rhombohedral Bi₂SeTe₂ (R3m) / DFT-LDA / computed band gap: 0.47 eV [observed: Bi2SeTe2 (R-3m): band gap 0.3 eV]
orthorhombic NbW (Cmmm) / revPBE / density of states within about 0.2 eV of the Fermi level: 0.675 states/eV per atom
tetragonal Ni₃Hg₂Ga (P4/mmm), +1.5% [110] uniaxial strain / PET-OMat-S (machine-learned potential) / energy relative to the unstrained cell: 1.026 meV/atom / uniaxial stress, positive in tension: 1.518 GPa
cubic Cs₂RbLaCl₆ (Fm-3m) / PET-OMAD-S (machine-learned potential) / formation energy: -1.99 eV/atom